Task: estimate the MS1 result for Pt₂IrCr₃Zr₆ (Cmmm) (remark: doubtful: it includes the strain energy of another functional's geometry).
Answer: mixing energy relative to Zr₂CrPt and Zr₂CrIr in the P4/mmm structure 0.401 meV atom⁻¹

Q: What does DD-RSH-CAM give for Bi4Se3O4 (Amm2) (-3.6% biaxial strain in the (010) plane, other dimensions held)?
A: The calculated lowest direct band-gap energy E_dir is 1.843 eV.